P₂S₃ [Pnma]; optB88-vdW; hole mass (harmonic mean over directions): 0.701 m_e
GaZnPO [Pca2₁]; HSE06; lowest optical phonon at the zone centre (negative if imaginary): 86.02 cm⁻¹
L10 PtV, (001) biaxial strain, ε = -2%; LDA; density of states within about 0.2 eV of the Fermi level: 0.688 states/eV per atom; mean Fermi velocity: 4.817 10⁵ m/s
ordered GaP₀.₂Sb₀.₈ [R3m], at the lattice parameters of In₅PSb₄; HSE06; density of states within about 0.2 eV of the Fermi level: 0.042 states/eV per atom
Zr3ON [R-3]; PBEsol; volume: 14 Å³ per atom
AuLi4 [I4/mmm], on the lattice of AuMg4; r²SCAN (remark: without LO-TO splitting); highest zone-center phonon: 364 cm⁻¹
ScCuSe₂ [Pmm2], at p = 0.5 GPa; vdW-DF2 (remark: without LO-TO splitting); highest zone-center phonon: 262 cm⁻¹
AlCuHf₂ [Pmmm]; r²SCAN; density: 10.57 g/cm³; mean distance to the nearest neighbour: 2.861 Å; lattice constant a: 3.111 Å; lattice constant b: 3.897 Å; lattice constant c: 5.799 Å; mean distance from the Hf site to its 12 nearest neighbours: 2.925 Å
Sn₂TiSrBa₂O₉ [P3̄m1]; r²SCAN; computed band gap: 3.5 eV
GaSr₂PO₆ [Fm3̄m]; EV93; electron effective mass: 0.25 electron masses
Zr3Al3Si2C4 [P-3m1]; PBEsol; volume: 13 Å³ per atom
HgPtS₂ [P3m1]; PBEsol; electron effective mass: 0.29 electron masses
HfAuCuAl [F-43m]; HSE06; lowest optical phonon at the zone centre (negative if imaginary): 106.7 cm⁻¹
SrMg2Sb2 [I4/mmm]; HSE06+BSE; median energy of the optical transitions: 3.072 eV
HfSn2GeO8 [Cmmm]; HSE06; computed band gap: 3.7 eV
CrNiF₆ [R3̄]; PBEsol (remark: not the ground state); formation energy: -2.1 eV per atom
Ge₈S₃SeTe₄ [R3̄m]; r²SCAN (remark: doubtful: the gap is so narrow that the bands may be inverted); hole mass (harmonic mean over directions): 0.025 m_e
AuSnSb [Pmn21]; PBEsol; bulk modulus: 79 GPa
CdKSbCl₆ [P312]; HISS+SOC; volume: 31 Å³ per atom
Mg₄CdSSe₄ [I4̄m2]; r²SCAN; electron effective mass: 0.22 electron masses
zinc blende AlP, (110) biaxial strain, ε = +1%; OFR2; energy relative to the unstrained cell: 2.140 meV/atom; mean in-plane stress, positive in tension: 1.803 GPa
BaAg2Sn3 [P6/mmm]; PET-OMat-S (machine-learned potential); shear modulus (Hill average): 19.86 GPa; Young's modulus (Hill average): 52.09 GPa; elastic constant C11: 72.75 GPa; elastic constant C12: 23.77 GPa; elastic constant C13: 31.46 GPa; elastic constant C33: 102.8 GPa
WMoIrAl [F-43m]; PBEsol; lowest optical phonon at the zone centre (negative if imaginary): 131.3 cm⁻¹
HfCaN₂ [P4/nmm]; r²SCAN; density: 6.519 g/cm³; mean distance to the nearest neighbour: 2.110 Å; lattice constant a: 3.932 Å; lattice constant c: 8.127 Å; mean distance from the Ca site to its 5 nearest neighbours: 2.691 Å